Compound & Space group & Theory & min. optical phonon freq. at Γ (imag. as negative) [cm-1] \\
\hline
Ga5AlN2As4 & P3m1 & PET-MAD-S 1.6 (machine-learned potential) & 44.45 \\